## orthorhombic ordered Mn2IrRh2PtAl0.5Ga1.5 [Fmm2]
N12 results
remark: doubtful: it includes the strain energy of another functional's geometry
energy of mixing from Mn2IrRh2PtAl2 and Mn2IrRh2PtGa2 in the P-4m2 structure: -0.543 meV/atom